First-principles data

| crystal | symmetry | system | functional | remark | γ_surf [J m⁻²] |
|---|---|---|---|---|---|
| (010) TcMg3N4 surface | Pmn21 | - | r²SCAN | - | 1.12 |
| Ni2HfSb | P63/mmc | (20-23) surface, no spin | r²SCAN | - | 1.75 |
| strontium zincate (SrZnO2) | Pnma | (101) face | r2SCAN+rVV10 | - | 1.11 |
| (112) Pt5Pd2Mg surface | I4/mmm | - | r2SCAN+rVV10 | - | 2.19 |
| (0001) Ta2Ba4O9 surface | P-3c1 | - | r²SCAN | - | 0.25 |
| (101) MgLi2GeTe4 surface | I-42m | - | r²SCAN | - | 0.30 |
| SrLaZnRuO6 | P21 | (012) surface | r²SCAN | - | 1.35 |
| (0001) TaScN2 surface | P63/mmc | - | r²SCAN | - | 3.19 |
| (0001) Sb2SeCl surface | R-3m | - | r2SCAN+rVV10 | - | 0.14 |
| (10-1) MgLaSrSbO6 surface | Pc | - | r²SCAN | - | 1.49 |
| (101) ScCuSrTe3 surface | Pnma | - | r²SCAN | - | 0.36 |
| (310) TiDySbO6 surface | Pna21 | - | r²SCAN | - | 1.31 |
| (01-12) TlBS2 surface | R-3m | - | r2SCAN+rVV10 | - | 0.31 |
| (01-12) SnAc3Se2 surface | P-3m1 | - | r2SCAN+rVV10 | - | 0.66 |
| (116) chalcopyrite magnesium silicon arsenide surface | - | - | r²SCAN | - | 0.86 |
| (130) Ga3Ni4Sc2 surface | Cmce | no spin | r²SCAN | - | 1.67 |
| (100) PdAsS surface | P213 | - | r²SCAN | - | 0.50 |
| (11-1) Cd5Na7 surface | C2/m | - | r2SCAN+rVV10 | perhaps lowered by a distortion | 0.46 |
| (112) La2SrTe4 surface | I-42d | - | r²SCAN | - | 0.49 |
| (111) Sn2Y surface | Cmcm | - | r²SCAN | - | 0.83 |
| (310) Si7C surface | P-43m | - | r²SCAN | - | 1.27 |
| Ag2MgSnTe4 | I-42m | (001) surface | r2SCAN+rVV10 | - | 0.31 |
| (101) AlSmSrO4 surface | I4mm | - | r²SCAN | - | 1.55 |
| (10-1) Y6P5 surface | C2/m | - | r²SCAN | - | 0.84 |
| (110) Fe8Si surface | I4/mmm | - | r²SCAN | - | 2.17 |
| Li2BaMg2Ge2 | R-3m | (01-12) surface | r2SCAN+rVV10 | - | 0.80 |
| (010) Ca3Li4Ge2N6 surface | C2/m | - | r²SCAN | - | 0.98 |
| (021) HgCa3O4 surface | Pmmn | - | r2SCAN+rVV10 | perhaps lowered by a distortion | 0.58 |
| (31-2) Ni8Co3 surface | C2/m | - | r²SCAN | - | 2.20 |
| argutite (germanium oxide) | - | (210) face | r2SCAN+rVV10 | - | 1.70 |
| (120) wurtz-stannite HgCu2SiS4 surface | - | - | r²SCAN | - | 0.25 |
| (110) RuTeSe surface | P213 | - | r2SCAN+rVV10 | - | 1.46 |